crystal	functional	remark	ΔE_rxn (species adsorbed separately) [eV]
dissociation of adsorbed CO2 into adsorbed CO and O on Rh(100)	optB88-vdW//rev-vdW-DF2	not checked against measurements	-0.71